DFT results

Task: estimate the PET-MAD-S 1.6 (machine-learned potential) result for barium at the calcium position in CaSc2In3 [P4/mmm, #123] (sublattice concentration 1/4).
Answer: ΔE_sub 0.21 eV

Q: What does r2SCAN give for lead at the bismuth position in Sr2In2Bi2As [C2/m, #12] (sublattice concentration 1/8)?
A: The a is 12.94 angstrom, the b-axis length is 4.333 angstrom, the unit-cell parameter c is 8.532 angstrom, the mean dopant-site bond length (CN = 7) is 3.388 angstrom and the change in average atomic volume is -0.166 %.

Q: What does HSE06 give for Zn substituting for Si (5-fold site) in ZrNi2Si3 [C2/m] (1 in 24) (remark: doubtful)?
A: The ΔE_sub is 2.35 eV.

Q: What does LDA+U give for CuAuF5 [C2/c, #15]?
A: The largest on-site spin moment is 0.728 Bohr magnetons.

Task: estimate the PET-OMAD-S (machine-learned potential) result for the (11-20) surface of HgGaSbTe [R3m] (4.4 Å film).
Answer: E_surf 0.27 J/m²

Task: estimate the r2SCAN result for arsenic at the oxygen position in CsK4CuO2Se [P4/mmm, #123] (sublattice concentration 1/8).
Answer: ΔE_sub 3.96 eV

Q: What does PBEsol give for the (10-11) face of Sc4Ir2Pt [R-3m, #166] (3.8 Å slab)?
A: The E_surf is 1.65 J/m².

Q: What does HSE06 give for a neutral vacant lanthanum site in La2Y3ScTe6 [P-1, #2] (36-atom host supercell)?
A: The D(E) averaged from about 0.4 eV below to about 0.4 eV above EF is 0.509 states/eV per atom.